Calculated properties

am-InGaZnO$_4$, O atom (bonded to 2 In and 1 Ga; 3.08 Å from the defect) at interstitial H (charge -1; as H on metal; nearest metals Zn at 1.7 Å, Ga at 1.7 Å, Ga at 3.1 Å, In at 3.4 Å and In at 3.4 Å); r²SCAN (remark: not checked against measurements; a learned potential made the glass; usually not the lowest form at this charge; includes a lasting rearrangement of the glass; without the cell's charged background, about 0.2 eV higher per unit of positive charge; with the core hole its sign may differ); O 1s binding energy shift in the initial-state approximation, relative to the O mean in the pristine film -0.45 eV; initial-state O 1s core-level binding energy shift relative to the same atom in the defect-free structure 0.04 eV